[r2SCAN meta-GGA] Ni4In6BiSb (Amm2): mean distance from Sb to its 15 nearest neighbours = 3.170 Å